Calculated properties

compound  case  theory  remark  result
amorphous Ga-Zn oxide (Ga:Zn = 1:2)  O atom (bonded to 4 Zn; 2.81 Å from the defect) at an O vacancy with one H 3.9 Å away (charge -1; as H on metal; the missing O was bonded to 1 Ga and 3 Zn; the metals nearest to the vacant site are Zn at 1.5 Å, Zn at 1.6 Å, Zn at 1.8 Å, Zn at 2.0 Å and Zn at 3.3 Å)  LAK on r2SCAN geometries  such values missed their lab check; a learned potential made the glass; metals trap two of the electrons, and in HSE06 such forms are almost never as stable as charge +1  C_Q(¹⁷O) 2.32 MHz
amorphous ternary oxide containing indium and gallium in a mole ratio of 1 to 1  O atom (bonded to 1 In and 2 Ga; 3.10 Å from the defect) at an O vacancy (charge +2; the missing O was bonded to 3 Ga; nearest metals Ga at 2.2 Å, Ga at 2.2 Å, Ga at 2.8 Å, Ga at 2.9 Å and Ga at 3.5 Å)  HSE06 on r2SCAN geometries  such values missed their lab check; a learned potential made the glass  C_Q(¹⁷O) 6.17 MHz
amorphous In-Ga-Zn oxide (In:Ga:Zn = 3:2:1)  O atom (neighbours Ga at 1.93 Å (which has 4 O), Zn at 1.97 Å (4 O), Ga at 2.00 Å (4 O), In at 2.21 Å (5 O); 2.47 Å from the defect) at an O vacancy (charge +2; the missing O was bonded to 2 In, 1 Ga and 1 Zn; nearest metals Ga at 2.0 Å, In at 2.1 Å, Zn at 2.2 Å, In at 2.2 Å and In at 3.4 Å)  LAK on r2SCAN geometries  such values missed their lab check; a learned potential made the glass  C_Q(¹⁷O) 1.76 MHz; quadrupole asymmetry parameter η 0.74
amorphous ternary oxide containing indium and zinc in a mole ratio of 1 to 2  O atom (bonded to 3 In and 1 Zn at 2.05 to 2.18 Å), defect-free, melt-quenched sample 5  HSE06 on r2SCAN geometries  such values missed their lab check; a learned potential made the glass  C_Q(¹⁷O) 2.91 MHz
amorphous 3:1:1 indium-gallium-zinc oxide  O atom (bonded to 1 In and 2 Ga; 2.60 Å from the defect) at interstitial H (charge -1; as a hydroxyl; nearest metals Ga at 2.6 Å, Ga at 2.7 Å, In at 2.7 Å, In at 2.8 Å and In at 3.2 Å)  LAK on r2SCAN geometries  such values missed their lab check; a learned potential made the glass; metals trap two of the electrons, and in HSE06 such forms are almost never as stable as charge +1  C_Q(¹⁷O) 3.45 MHz
amorphous In-Ga-Zn oxide (In:Ga:Zn = 5:1:6)  O atom (bonded to 1 In and 3 Zn; 3.67 Å from the defect) (the lower in coupling of 2 such) at interstitial H (charge +1; as a hydroxyl; nearest metals Zn at 2.2 Å, In at 2.5 Å, Zn at 2.5 Å, In at 2.5 Å and In at 2.6 Å)  HSE06 on r2SCAN geometries  such values missed their lab check; a learned potential made the glass  C_Q(¹⁷O) -2.14 MHz
amorphous ternary oxide containing gallium and zinc in a mole ratio of 2 to 1  O atom (bonded to 2 Ga and 1 Zn; 3.92 Å from the defect) at interstitial H (charge -1; as H on metal; nearest metals Zn at 1.7 Å, Zn at 1.7 Å, Ga at 2.5 Å, Ga at 3.1 Å and Ga at 3.3 Å)  HSE06 on r2SCAN geometries  such values missed their lab check; a learned potential made the glass; usually not the lowest form at this charge; includes a lasting rearrangement of the glass  C_Q(¹⁷O) 5.76 MHz
amorphous In-Ga-Zn oxide (In:Ga:Zn = 2:3:1)  O atom (bonded to 2 In and 1 Ga; 3.11 Å from the defect) at interstitial H (charge -1; as H on metal; nearest metals In at 1.9 Å, In at 1.9 Å, In at 2.8 Å, Ga at 3.0 Å and Ga at 3.1 Å)  r2SCAN meta-GGA  such values missed their lab check; a learned potential made the glass; usually not the lowest form at this charge; includes a lasting rearrangement of the glass  C_Q(¹⁷O) 5.09 MHz; quadrupole asymmetry parameter η 0.43
amorphous 4:1:1 indium-gallium-zinc oxide  O atom (bonded to 3 In and 1 Ga; 2.49 Å from the defect) at an O vacancy with one H 2.9 Å away (charge -1; as H on metal; the missing O was bonded to 3 In and 1 Zn; the metals nearest to the vacant site are In at 1.9 Å, In at 2.1 Å, Zn at 2.2 Å, In at 2.2 Å and In at 3.6 Å)  LAK on r2SCAN geometries  such values missed their lab check; a learned potential made the glass; it may ionize in a larger cell; metals trap two of the electrons, and in HSE06 such forms are almost never as stable as charge +1  C_Q(¹⁷O) 2.25 MHz
non-crystalline In2O3  O atom (bonded to 4 In at 2.11 to 2.26 Å) (the higher in coupling of 2 such), defect-free, melt-quenched sample 6  HSE06 on r2SCAN geometries  such values missed their lab check; a learned potential made the glass  C_Q(¹⁷O) -0.97 MHz
amorphous ternary oxide containing indium and zinc in a mole ratio of 2 to 1  O atom (bonded to 3 In and 1 Zn; 2.87 Å from the defect) at interstitial H (charge +1; as a hydroxyl; nearest metals Zn at 2.4 Å, Zn at 2.5 Å, Zn at 2.5 Å, In at 2.8 Å and Zn at 2.9 Å)  r2SCAN meta-GGA  such values missed their lab check; a learned potential made the glass  C_Q(¹⁷O) -1.85 MHz; quadrupole asymmetry parameter η 0.64
amorphous ternary oxide containing gallium and zinc in a mole ratio of 1 to 1  O atom (bonded to 2 Ga and 1 Zn; 2.79 Å from the defect) (the lower in coupling of 2 such) at an O vacancy with one H 3.9 Å away (charge -1; as H on metal; the missing O was bonded to 3 Ga; the metals nearest to the vacant site are Ga at 1.3 Å, Ga at 1.5 Å, Zn at 1.8 Å, Zn at 3.2 Å and Zn at 3.3 Å)  r2SCAN meta-GGA  such values missed their lab check; a learned potential made the glass; metals trap two of the electrons  C_Q(¹⁷O) 4.83 MHz; quadrupole asymmetry parameter η 0.43
amorphous ternary oxide containing gallium and zinc in a mole ratio of 1 to 5  O atom (bonded to 4 Zn; 3.89 Å from the defect) at interstitial H (charge -1; as H on metal; nearest metals Zn at 1.6 Å, Zn at 1.7 Å, Zn at 3.1 Å, Zn at 3.5 Å and Ga at 3.5 Å)  LAK on r2SCAN geometries  such values missed their lab check; a learned potential made the glass; usually not the lowest form at this charge; includes a lasting rearrangement of the glass  C_Q(¹⁷O) -1.58 MHz
amorphous 2:1:1 indium-gallium-zinc oxide  O atom (bonded to 1 In, 1 Ga and 2 Zn; 3.04 Å from the defect) at an O vacancy holding one H (charge -1; as H on metal; the missing O was bonded to 3 In and 1 Zn; nearest metals In at 1.8 Å, In at 2.1 Å, Zn at 2.2 Å, In at 2.3 Å and Ga at 3.2 Å)  r2SCAN meta-GGA  such values missed their lab check; a learned potential made the glass; it may ionize in a larger cell; metals trap two of the electrons, and in HSE06 such forms are almost never as stable as charge +1  C_Q(¹⁷O) 3.94 MHz; quadrupole asymmetry parameter η 0.35
amorphous In-Ga oxide (In:Ga = 2:1)  O atom (bonded to 3 In and 1 Ga at 1.91 to 2.38 Å), defect-free, quenched sample 5  r2SCAN meta-GGA  such values missed their lab check; a learned potential made the glass  C_Q(¹⁷O) -2.22 MHz; quadrupole asymmetry parameter η 0.72
amorphous ternary oxide containing indium and zinc in a mole ratio of 1 to 5  O atom (bonded to 4 Zn; 3.05 Å from the defect) at interstitial H (charge -1; as a hydroxyl; nearest metals Zn at 2.5 Å, Zn at 2.6 Å, Zn at 2.6 Å, Zn at 2.7 Å and In at 2.7 Å)  r2SCAN meta-GGA  such values missed their lab check; a learned potential made the glass; it may ionize in a larger cell; metals trap two of the electrons, and in HSE06 such forms are almost never as stable as charge +1; includes a lasting rearrangement of the glass  C_Q(¹⁷O) 1.40 MHz; quadrupole asymmetry parameter η 0.56
amorphous ternary oxide containing gallium and zinc in a mole ratio of 5 to 1  O atom (bonded to 3 Ga and 1 Zn; 3.37 Å from the defect) at interstitial H (charge -1; as a hydroxyl; nearest metals Zn at 2.2 Å, Ga at 2.6 Å, Ga at 2.7 Å, Ga at 2.8 Å and Ga at 2.9 Å)  HSE06 on r2SCAN geometries  such values missed their lab check; a learned potential made the glass; metals trap two of the electrons; includes a lasting rearrangement of the glass  C_Q(¹⁷O) -3.28 MHz
non-crystalline Ga2O3  O atom (bonded to 3 Ga at 1.82 to 1.92 Å), defect-free, melt-quenched sample 7  r2SCAN meta-GGA  such values missed their lab check; a learned potential made the glass  C_Q(¹⁷O) 5.40 MHz; quadrupole asymmetry parameter η 0.69
amorphous 2:1:3 indium-gallium-zinc oxide  O atom (bonded to 1 In and 4 Zn; to 1 In and 3 Zn without the defect; 3.33 Å from the defect) at interstitial H (charge -1; as a hydroxyl; nearest metals In at 2.3 Å, In at 2.5 Å, Zn at 2.5 Å, Zn at 2.6 Å and Zn at 2.7 Å)  HSE06 on r2SCAN geometries  such values missed their lab check; a learned potential made the glass; metals trap two of the electrons, and in HSE06 such forms are almost never as stable as charge +1  C_Q(¹⁷O) -2.07 MHz
amorphous ternary oxide containing indium and gallium in a mole ratio of 1 to 2  O atom (bonded to 3 In; 3.55 Å from the defect) at an O vacancy holding two H (charge +2; as one H on metal and a hydroxyl; the missing O was bonded to 3 Ga; nearest metals Ga at 1.8 Å, Ga at 2.3 Å, Ga at 2.7 Å, Ga at 3.0 Å and Ga at 3.0 Å)  r2SCAN meta-GGA  such values missed their lab check; a learned potential made the glass  C_Q(¹⁷O) 5.70 MHz; quadrupole asymmetry parameter η 0.59
non-crystalline InGaZnO4  O atom (bonded to 2 Ga and 1 Zn; 3.84 Å from the defect) at an O vacancy with one H 3.5 Å away (charge -1; as H on metal; the missing O was bonded to 3 In and 1 Ga; the metals nearest to the vacant site are In at 1.6 Å, In at 1.8 Å, In at 2.2 Å, Zn at 3.5 Å and Ga at 3.6 Å)  LAK on r2SCAN geometries  such values missed their lab check; a learned potential made the glass; metals trap two of the electrons, and in HSE06 such forms are almost never as stable as charge +1  C_Q(¹⁷O) 5.60 MHz
amorphous ternary oxide containing indium and zinc in a mole ratio of 1 to 1  O atom (bonded to 2 In and 2 Zn at 2.01 to 2.36 Å), defect-free, melt-quenched sample 5  r2SCAN meta-GGA  such values missed their lab check; a learned potential made the glass  C_Q(¹⁷O) 2.09 MHz; quadrupole asymmetry parameter η 0.24
amorphous ternary oxide containing indium and zinc in a mole ratio of 5 to 1  O atom (bonded to 3 In; 3.46 Å from the defect) at an O vacancy holding two H (charge 0; as two H on metals; the missing O was bonded to 3 In; nearest metals In at 2.0 Å, In at 2.1 Å, In at 2.2 Å, In at 3.3 Å and Zn at 3.3 Å)  LAK on r2SCAN geometries  such values missed their lab check; a learned potential made the glass  C_Q(¹⁷O) 3.27 MHz
amorphous ternary oxide containing indium and gallium in a mole ratio of 1 to 5  O atom (bonded to 3 Ga at 1.85 to 1.98 Å), defect-free, melt-quenched sample 7  HSE06 on r2SCAN geometries  such values missed their lab check; a learned potential made the glass  C_Q(¹⁷O) 5.48 MHz
amorphous ternary oxide containing indium and gallium in a mole ratio of 3 to 1  O atom (bonded to 3 In at 2.06 to 2.13 Å), defect-free, melt-quenched sample 6  HSE06 on r2SCAN geometries  such values missed their lab check; a learned potential made the glass  C_Q(¹⁷O) 4.83 MHz
amorphous 1:2:1 indium-gallium-zinc oxide  O atom (bonded to 1 In and 3 Zn; 3.51 Å from the defect) at an O vacancy holding one H (charge +1; as H on metal; the missing O was bonded to 1 In, 1 Ga and 1 Zn; nearest metals Ga at 1.8 Å, Zn at 2.3 Å, In at 2.6 Å, Ga at 3.2 Å and Zn at 3.3 Å)  LAK on r2SCAN geometries  such values missed their lab check; a learned potential made the glass  C_Q(¹⁷O) 3.30 MHz